* a-SiO$_{2}$/largely crystalline HfO$_{2}$ with a mixed InO_x–TaO_x layer (75% In, 25% Ta): r2SCAN with HSE06's opening (remark: a learned potential made the glass) calculated slab band-gap energy 4.050 eV
* crystalline Ag/amorphous ZrO$_{2}$, with 2 O/nm² at the interface: r2SCAN with HSE06 band edges (remark: a learned potential made the glass; doubtful) hole barrier height 2.598 eV
* rhombohedral NiS(02-21)/cubic ZnS(110): r2SCAN+rVV10 with HSE06 band edges (remark: this method failed a lab check: a barrier's change between two metals on one substrate) electron barrier height 1.94 eV, hole barrier height 1.46 eV
* Si(110) contacted by MoSi$_{2}$, with segregated Pt: DFT-r2SCAN interfacial energy per unit area (γ$_{int}$) 1.21 J/m^2